Formula & Case & Theory & Result \\
\hline
fifth intermediate in the aqueous cleavage of the Si-N bond of Si(NH2)2(OH)-NHSiH3 (a cluster model of silicon nitride) by HF2⁻ with NH4⁺ & 3 further explicit waters, etchant at 1 mol/L, its parts already together, associative path; at this point: adduct & ωB97M-V/SMD//B3LYP-D4 & Si-N Wiberg bond order (bond to the leaving group) 0.42; intrinsic atomic orbital charge on the central Si 1.83 e; intrinsic atomic orbital charge on the leaving N -0.95 e \\
eighth transition state in the aqueous cleavage of the Si-N bond of Si(NH2)2F-NHSiH3 (a cluster model of silicon nitride) by NH2OH (by its O) & 3 further explicit waters, etchant at 1 mol/L, associative path; at this point: Si-N breaks & ωB97M-V/SMD//B3LYP-D4 & Si-N Wiberg bond order (bond to the leaving group) 0.14; intrinsic atomic orbital charge on the central Si 1.83 e; intrinsic atomic orbital charge on the leaving N -0.99 e \\
the third transition state in the aqueous cleavage of the Si-N bond of Si(NH2)2(OH)-NHSiH3 (a cluster model of silicon nitride) by acid hydrolysis with H3O⁺ & 3 further explicit waters, etchant at 1 mol/L, associative path; at this point: Si-O forms & ωB97M-V/SMD//B3LYP-D4 & Si-N Wiberg bond order (bond to the leaving group) 0.71; intrinsic atomic orbital charge on the central Si 1.77 e; intrinsic atomic orbital charge on the leaving N -1.20 e; Si-O Wiberg bond order (forming bond) 0.17 \\
third intermediate in the aqueous cleavage of the Si-N bond of SiF3-NHSi(OH)3 (a cluster model of silicon nitride) by HF & 3 further explicit waters, etchant at 1 mol/L, associative path; at this point: adduct & ωB97M-V/SMD//B3LYP-D4 & Si-N Wiberg bond order (bond to the leaving group) 0.42; intrinsic atomic orbital charge on the central Si 1.98 e; intrinsic atomic orbital charge on the leaving N -0.97 e; Si-O Wiberg bond order (new bond) 0.42 \\
fifth intermediate in the aqueous cleavage of the Si-N bond of Si(NH2)2F-NHSiH3 (a cluster model of silicon nitride) by HF & 6 further explicit waters, etchant at 1 mol/L, associative path; at this point: adduct & ωB97M-V/SMD//B3LYP-D4 & Si-N Wiberg bond order (bond to the leaving group) 0.49; intrinsic atomic orbital charge on the central Si 1.85 e; intrinsic atomic orbital charge on the leaving N -0.95 e; Si-O Wiberg bond order (new bond) 0.62 \\
fourth transition state in the aqueous cleavage of the Si-N bond of Si(NH2)F2-N(SiH3)2 (a cluster model of silicon nitride) by HF2⁻ & 3 further explicit waters, etchant at 1 mol/L, associative path; at this point: H transfer & ωB97M-V/SMD//B3LYP-D4 & Si-N Wiberg bond order (bond to the leaving group) 0.59; intrinsic atomic orbital charge on the central Si 1.87 e; intrinsic atomic orbital charge on the leaving N -1.33 e \\
first TS of Si-N bond scission by HF in aqueous solution (Si(NHSiH$_3$)$_3$-NH$_2$ cluster model of silicon nitride) & 3 further explicit waters, etchant at 1 mol/L, associative path; at this point: Si-F forms & ωB97M-V/SMD//B3LYP-D4 & Si-N Wiberg bond order (bond to the leaving group) 0.55; intrinsic atomic orbital charge on the central Si 1.75 e; intrinsic atomic orbital charge on the leaving N -0.78 e; Si-F Wiberg bond order (forming bond) 0.16 \\
fourth transition state in the aqueous cleavage of the Si-N bond of SiF3-NHSiH3 (a cluster model of silicon nitride) by water (helped by H2PO4⁻) & 3 further explicit waters, etchant at 1 mol/L, associative path; at this point: H transfer & ωB97M-V/SMD//B3LYP-D4 & Si-N Wiberg bond order (bond to the leaving group) 0.44; intrinsic atomic orbital charge on the central Si 1.92 e; intrinsic atomic orbital charge on the leaving N -0.94 e \\